Q: What does r2SCAN on r2SCAN+rVV10 geometries give for lanthanum substituted on the hafnium site at the 180° domain wall on (010) in ferroelectric Pca2_1 HfO2 (tetragonal order parameter of equal sign on both sides, polar layers in registry, charge q = -1, defect at (0, 0, 0) referred to the nonpolar parent cell, 53 Å² of wall per defect, wall moves by O shifting within its tetrahedral cation cage) (remark: not checked against measurements)?
A: The Eb of the pristine domain wall (same wall area) is 0.282 eV.

Task: estimate the r2SCAN ΔSCF on r2SCAN+rVV10 geometries result for a C atom (in CH3; bonded to 3 H, and to Si of the surface) of reacted Pt(MeCp)Me3 (split into C8H13Pt (on Si) and CH3 (on Si)) on bare NiSi(010), in the setting Pnma, whose b is the shortest axis (coverage 0.89 per nm²) (remark: its lab check passed, but had no case like this; the thin slab distorts; the surface is metastable, as it has a lower form; other products may be lower).
Answer: binding energy of the C 1s photoemission line (zero at the Fermi level, calibrated using one measured line) 283.63 eV